Computed values

Calculations on the Cd_Ti defect in TiCr2 [Fd-3m] (1 out of 8) with DFT-r2SCAN yield a N(E) within ~0.4 eV of EF of 0.792 states/eV per atom.
Calculations on a neutral Ag vacancy (site 4 of 5) in Mg3Ag12Al [P4/mmm] (32-atom cell) with DFT-PBEsol yield a N(E) within ~0.4 eV of EF of 0.294 states/eV per atom.